Calculated properties

Formula & System & Method & IP [eV] \\
\hline
cubic BAs(110) & 8.5 Å thin film & DFT-PBE & 5.19 \\